First-principles data

Within mTASK, Br6Ge2Pb in No. 12 is found to have a median energy of the optical transitions of 6.498 eV.